DFT results

crystal; symmetry; case; functional; remark; result
As2Se3; C2/m; +2% uniaxial strain along [001], other dimensions held; PBE+D3(BJ); doubtful: the k-points may have missed a band edge, or a crossing of bands; hole conductivity effective mass (directional harmonic mean) 0.271 m_e
cubic HfZnF6; No. 225; -; LDA; doubtful; hole conductivity effective mass (directional harmonic mean) 1.148 m_e
rhombohedral ordered Ge0.2Si0.8C; No. 160; -; GFN1-xTB (tight binding); -; hole conductivity effective mass (directional harmonic mean) 0.915 m_e
tetragonal aluminum orthotantalate; No. 109; +1.5% biaxial strain in the (001) plane; PBE; -; "hole conductivity effective mass (directional harmonic mean) 2.141 m_e; energy relative to the unstrained structure 5.111 meV atom⁻¹; avg. in-plane stress (+ = tension) 5.349 GPa"
monoclinic ordered In0.2Ga0.6Al0.2P0.2As0.8; No. 8; -; PBEsol; -; hole conductivity effective mass (directional harmonic mean) 0.308 m_e
tetragonal CdBe3O4; No. 121; on the lattice of Be3MgO4; PBE; doubtful; hole conductivity effective mass (directional harmonic mean) 1.108 m_e
tetragonal SnZrPb2O6; No. 99; -2.25% biaxial strain in the (100) plane, other dimensions held; PBEsol; -; "hole conductivity effective mass (directional harmonic mean) 0.810 m_e; energy relative to the unstrained structure 17.34 meV atom⁻¹; avg. in-plane stress (+ = tension) -8.888 GPa"
KSn2Cl5; I4/mcm; -; r2SCAN; -; hole conductivity effective mass (directional harmonic mean) 1.447 m_e
monoclinic ordered Na0.25Li1.75O; No. 8; +1% biaxial strain in the (010) plane; WC; doubtful; hole conductivity effective mass (directional harmonic mean) 2.164 m_e
InAl2PAs2; I-4m2; at 0.5 GPa; GLLB-SC; -; hole conductivity effective mass (directional harmonic mean) 0.262 m_e
trigonal ordered MoSe1.25Te0.75; No. 156; -; PBE+D3(BJ); -; hole conductivity effective mass (directional harmonic mean) 1.089 m_e
cubic caesium auride; No. 221; -2.25% uniaxial strain along [111], other dimensions held; optB88-vdW; -; "hole conductivity effective mass (directional harmonic mean) 0.157 m_e; energy relative to the unstrained structure 2.317 meV atom⁻¹; axial stress under uniaxial loading (tensile positive) -0.919 GPa"
tetragonal Ti2Pb3SiO9; No. 123; at 5 GPa; PBEsol; -; hole conductivity effective mass (directional harmonic mean) 0.395 m_e
indium(II) sulfide; -; 2D sheet, -1.2% uniaxial strain along a shortest lattice vector; AM05; doubtful; hole conductivity effective mass (directional harmonic mean) 3.558 m_e
Cd4HgS5; P3m1; -1.6% uniaxial strain along [0001]; PBEsol; -; "hole conductivity effective mass (directional harmonic mean) 0.258 m_e; energy relative to the unstrained structure 1.408 meV atom⁻¹; axial stress under uniaxial loading (tensile positive) -1.008 GPa"
orthorhombic Ga2BP3; No. 44; +3% biaxial strain in the (001) plane; PBEsol; -; "hole conductivity effective mass (directional harmonic mean) 0.233 m_e; energy relative to the unstrained structure 16.78 meV atom⁻¹; avg. in-plane stress (+ = tension) 5.104 GPa"
LiCoPO4; Pnma; -; PBE; doubtful; hole conductivity effective mass (directional harmonic mean) 6.942 m_e
GeSiN2O; Cm; +3% uniaxial strain along [010]; LDA; -; hole conductivity effective mass (directional harmonic mean) 2.362 m_e
rhombohedral Mg2PCl; No. 160; -; SCAN; doubtful; hole conductivity effective mass (directional harmonic mean) 0.462 m_e
rhombohedral Al2ScB2N5; No. 160; -; r2SCAN; -; hole conductivity effective mass (directional harmonic mean) 0.742 m_e
calcite-type gallium orthoborate; -; +1% biaxial strain in the (10-10) plane; r2SCAN; doubtful; hole conductivity effective mass (directional harmonic mean) 1.430 m_e
Sc3InAlN5; Cm; +2.4% biaxial strain in the (100) plane; PBE; -; "hole conductivity effective mass (directional harmonic mean) 0.605 m_e; energy relative to the unstrained structure 15.34 meV atom⁻¹; avg. in-plane stress (+ = tension) 8.816 GPa"
chromium thiobromide; -; 2D sheet; PBEsol; -; "hole conductivity effective mass (directional harmonic mean) 0.369 m_e; maximum site-projected spin moment 2.677 μB"
monoclinic silver diphosphide; No. 14; +2% biaxial strain in the (001) plane; PBEsol+D3; -; hole conductivity effective mass (directional harmonic mean) 0.273 m_e